Computed values

We ran HSE06 on the (010) ordered Mg0.25Zn0.75S surface [Cm, No. 8] (film 5.8 angstroms in thickness) and found that its E_surf is 0.49 J m-2.
We ran HSE06 on the (010) WYB4 surface [Pbam, No. 55] (film 17.4 angstroms in thickness) (remark: doubtful: it includes the strain energy of another functional's geometry) and found that its E_surf is 2.88 J m-2.
When the (100) Mo4WNb2 surface [Fmm2, No. 42] (film 7.9 angstroms in thickness) is calculated with HISS (remark: doubtful: it includes the strain energy of another functional's geometry), the E_surf is 3.65 J m-2.
We ran PET-OMat-S (machine-learned potential) on the (10-10) Co3Mn2Ge surface [P-3m1, No. 164] (film 3.5 angstroms in thickness) and found that its E_surf is 2.26 J m-2.
We ran WC on the (110) AlIr2Mo surface [P4/mmm, No. 123] (film 4.0 angstroms in thickness) (remark: doubtful: it includes the strain energy of another functional's geometry) and found that its E_surf is 2.90 J m-2.
When the (110) TaTi surface [P4/mmm, No. 123] (film 8.2 angstroms in thickness) is calculated with HSE03 (remark: doubtful: it includes the strain energy of another functional's geometry), the E_surf is 2.01 J m-2.
When the (11-20) surface of KCuTe [P-6m2] (11.0 Å film) is calculated with HSE06, the E_surf is 0.33 J m-2.
When the (100) Pt3Co8 surface [C2/m, No. 12] (film 11.7 angstroms in thickness) is calculated with r2SCAN+rVV10 (remark: doubtful: it includes the strain energy of another functional's geometry), the E_surf is 2.79 J m-2.
We ran HISS on the (010) ordered Hg0.2Zn0.8S0.6Te0.4 surface [Cm, No. 8] (film 8.1 angstroms in thickness) (remark: doubtful: it includes the strain energy of another functional's geometry) and found that its E_surf is 0.29 J m-2.
When the (100) CuBaGe3 surface [I4mm, No. 107] (film 4.5 angstroms in thickness) is calculated with r2SCAN+SOC, the E_surf is 0.66 J m-2.
We ran r²SCAN on the (100) FeHfP surface [Pnma, No. 62] (film 12.4 angstroms in thickness) and found that its E_surf is 2.53 J m-2.
We ran N12 on the (11-20) surface of RaWF6 [R-3m] (11.4 Å film) (remark: doubtful: it includes the strain energy of another functional's geometry) and found that its E_surf is 0.16 J m-2.